Simulation summary

With r²SCAN on HSE06 geometries, we obtain for a complex of a F-on-O substitution and an In-on-Hf substitution (F_{O}–In_{Hf}) in monoclinic hafnium oxide (P2_1/c) (charge +1, spin 1/2, on the O site with 3 Hf at a mean 2.08 Å, about C1 symmetry, nucleus: F with 2 Hf at 2.13 to 2.15 Å and 1 In at 2.38 Å, part of the defect, 2.8 Å from the atom with the most spin) (remark: in a test radical the isotropic part was over 25% off the all-electron value) a Fermi contact hyperfine constant for ¹⁹F of -2.97 MHz and a ¹⁹F axial hyperfine parameter (A∥ − a_iso)/2 of 4.51 MHz.